DFT results

formula & symmetry & functional & mean distance from La to its 2 nearest neighbours [Å] \\
\hline
SnYLa5SiC2 & Immm & r²SCAN & 2.594 \\